Task: estimate the r2SCAN on HSE06 geometries result for a magnesium substitutional on hafnium complexed with a silicon substitutional on hafnium in ordered Hf0.5Zr0.5O2 in Pc (polar orthorhombic phase, Hf and Zr in alternate (001) planes, charge -1, spin 1/2, about C1 symmetry, nucleus: Zr with 7 O at 2.10 to 2.22 Å, 2.15 Å from the atom with the most spin) (remark: this charge is never the stable one; the isotropic part lacks core polarization; in a test radical the isotropic part was over 25% off the all-electron value).
Answer: axial ⁹¹Zr hyperfine coupling b (A∥ = a + 2b) -0.51 MHz

Task: estimate the DD-PBE0 on HSE06 geometries result for an aluminum substitutional on zirconium complexed with a tantalum substitutional on zirconium in monoclinic zirconium oxide in P2_1/c (charge +1, spin 1/2, about C1 symmetry, nucleus: Zr with 7 O at 2.04 to 2.31 Å, 2.31 Å from the atom with the most spin) (remark: a lower, rearranged state exists; the isotropic part lacks core polarization).
Answer: axial ⁹¹Zr hyperfine coupling b (A∥ = a + 2b) 0.57 MHz